Formula	Space group	Case	Functional	Result
Li2Pt3As	R-3m	(0001) surface	DFT (r2SCAN)	r2SCAN E_ads(H2S, molecular) -0.51 eV
Mg8Hg3MoSbTe11	P1, no. 1	-	r2SCAN+rVV10	elastic shear modulus 11 GPa; E 30 GPa
Ta2NbW2Re4	I4/mmm, no. 139	-	DFT (r2SCAN)	elastic shear modulus 146 GPa; E 377 GPa
Mn4GeSb	P4mm, no. 99	-	DFT (r2SCAN)	largest atom-resolved magnetic moment 4.02 μ_B; saturation magnetization 0.00 T; absolute DOS spin polarization at EF 0.00 %; energy advantage of parallel spin alignment over the best alternative arrangement -75 meV per magnetic atom
Ti3S4(11-20) surface	P6_3/m, no. 176	slab: large	BEEF-vdW, on RPBE's structures	energy of adsorption Ead of hydrogen at the BEEF-vdW level -0.46 eV
Sr2RuMoO8	I-4, no. 82	-	DFT (r2SCAN)	incompressibility 73 GPa
Pb2GaTaO6	R3, no. 146	-	hybrid DFT (HSE06)	computed VBM–CBM gap 4.01 eV
Ca2MgSn3Te6	P-3m1, no. 164	-	HSE06+D3	E_f -0.91 eV/atom